Calculated properties

At the PBEsol (partly with r2SCAN force constants) + T-matrix and Boltzmann transport level, S substituting for P in InP (charge +1, no free-carrier scattering, 1e20 defects/cm³) (remark: the same calculation in r2SCAN missed its lab check on dopants that give free carriers; the defect's scattering is probably a little low) shows a k_L (T = 300 K, boundary scattering length 20 nm) of 4.30 W m⁻¹ K⁻¹, a k_L (T = 300 K, boundary scattering length 100 nm) of 10.7 W m⁻¹ K⁻¹ and a k_L (T = 300 K, boundary scattering length 1000 nm) of 23.9 W m⁻¹ K⁻¹.
At the PBEsol (partly with r2SCAN force constants) + T-matrix and Boltzmann transport level, Pb substituting for C in 4H-SiC (P6_3mc) (4H polytype, hexagonal (h) C site, neutral, averaged over directions) (remark: the same calculation in r2SCAN missed its lab check; from a small supercell, whose images affect the defect strongly) shows a phononic thermal conductivity at room temperature with 1 × 10¹⁷ defects per cubic centimeter of 421 W m⁻¹ K⁻¹, a lattice thermal conductivity (LTC) with 1 × 10^18 defects/cm^3 at room temperature of 394 W m⁻¹ K⁻¹, a lattice thermal conductivity at room temperature for a defect concentration of 1 × 10¹⁹ cm⁻³ of 287 W m⁻¹ K⁻¹ and a κ_latt(300 K) at a defect concentration of 1×10²⁰ cm⁻³ of 117 W m⁻¹ K⁻¹.